First-principles data

Task: estimate the HISS result for rhombohedral YZn2SbO6 (R3, No. 146).
Answer: calculated smallest direct gap 5.287 eV